Simulation summary

| crystal | case | method | initial-state W-C bond length for the ligand that is lost [Å] | overall Wiberg-Mayer bond order between the leaving ligand and the rest of the complex | inverse compliance constant of the breaking bond [N/m] | q_Bader(LG), reactant (LG = leaving group) [e] | ΔE_elec for dissociation into unrelaxed fragments [kJ/mol] |
|---|---|---|---|---|---|---|---|
| gas-phase reaction W(CO)5(thf) → W(CO)4(thf) + CO | thf: tetrahydrofuran | PBE0-D3(BJ) | 2.037 | 0.86 | 238 | -0.31 | 222 |